Compound & Symmetry & Functional & Remark & Result \\
\hline
In₅N₆Sc & P31m, #157 & r2SCAN+D3(BJ)-ATM & - & volume 15.3 Å³ per atom \\
Li₅O₅Ta & C2/m, #12 & PBEsol & doubtful: it includes the strain energy of another functional's geometry & formation energy -2.35 eV per atom \\